Task: estimate the r2SCAN meta-GGA result for an In atom (neighbours O at 2.10, 2.12, 2.14 and 2.23 Å; H at 1.81 Å; nearest metal Ga at 3.16 Å; 1.81 Å from the defect) at interstitial H (charge -1; as H on metal; nearest metals In at 1.8 Å, In at 2.1 Å, Zn at 2.9 Å, In at 3.4 Å and In at 3.5 Å) in amorphous InGaZnO4 of low density (5.53 g/cm³) (remark: not checked against measurements; a learned potential made the glass; usually not the lowest form at this charge; without the cell's charged background, about 0.2 eV higher per unit of positive charge; with the core hole its sign may differ).
Answer: In 1s BE shift (initial state only) vs. mean In BE of the defect-free film 0.08 eV and initial-state In 1s core-level binding energy shift relative to the same atom in the defect-free structure -0.31 eV